Simulation summary

Calculations on Hf on La's site in hexagonal La2O3 (P-3m1) (charge +1, on the O site with 4 La at 2.37 to 2.45 Å) with r²SCAN (remark: such values missed their lab check, which had only other elements) yield an initial-state La 3d BE shift vs. the perfect crystal (avg. of 3 atoms, 2.6 Å from defect center) of 0.08 eV, a La 3d binding energy shift from the defect-free crystal in the initial-state approximation, for one atom 4.2 Å from the defect centre (lower value of 2 site types at this distance) of 0.04 eV, an initial-state ΔE_B(La 3d) w.r.t. perfect crystal (one atom at r = 4.2 Å from defect center, higher-valued of 2 site types at this r) of 0.29 eV, an initial-state La 3d BE shift vs. the perfect crystal (avg. of 4 atoms, 4.3 Å from defect center) of 0.29 eV and a defect-induced change in the 3d binding energy of one lanthanum atom 5.4 Å from the center of the defect (initial-state model, relative to the perfect crystal) of -0.13 eV.